Calculated properties

α-cristobalite SiO2(101) surface with 4.9 single silanol groups per nm², loss peak (mostly the O-H stretch of weakly hydrogen-bonded OH bonded to Si; the lower in wavenumber of 2 such) in the infrared difference spectrum (after less before, reacting groups only, field normal to the surface, 20 cm-1 line width) of the step O-H* + SiMe3(NC4H8) → O-SiMe2(NC4H8)* + CH4, 1.6 nm² cell by r²SCAN+rVV10 (remark: not checked against measurements; the product may have lower forms) -> IR band strength lost per cell, taken as that of one line with the same peak amplitude 33 km/mol